First-principles data

fluorite CaF<sub>2</sub>, (3 1 1) surface plane, 9.8 Å thick film
functional: r2SCAN
IP: 7.79 eV
experimental value: CaF2 (Fm-3m): ionisation energy = 11.96 eV (printed as work function, counted from valence band top)